Calculated properties

When a nearest-neighbor Ga_Al–Ca_Al pair in aluminium nitride (charge 0, spin 1/2, about C1 symmetry, nucleus: Al with 4 N at 1.86 to 1.90 Å, 1.9 Å from the atom with the most spin) is calculated with DFT-HSE06 (remark: the isotropic part lacks core polarization), the isotropic hyperfine parameter a for ²⁷Al is -27.5 MHz and the ²⁷Al dipolar hyperfine coupling b (A_∥ = a_iso + 2b) is 0.84 MHz.

When a nearest-neighbor Vac_Al–N_O pair in theta-aluminium oxide (charge +1, spin 1/2, on the Al site with 4 O at a mean 1.77 Å and the O site with 3 Al at a mean 1.83 Å, about C1 symmetry, nucleus: Al with 6 O at 1.83 to 2.07 Å, 3.12 Å from the atom with the most spin) is calculated with PBEsol on HSE06 geometries (remark: the isotropic part lacks core polarization), the isotropic hyperfine parameter a for ²⁷Al is 23.8 MHz and the ²⁷Al dipolar hyperfine coupling b (A_∥ = a_iso + 2b) is 2.74 MHz.